Calculated properties

r²SCAN predicts that Cr₂RhIr [No. 194] has a mass density of 12.07 g cm⁻³, a formation energy with respect to competing phases of 100 meV atom⁻¹, a cohesion energy of 4.98 eV atom⁻¹ and a total DOS at the Fermi energy of 0.76 per eV per atom.
r²SCAN+rVV10 predicts that PdAlF₅ [No. 74] (no spin) has a calculated smallest direct gap of 0.49 eV.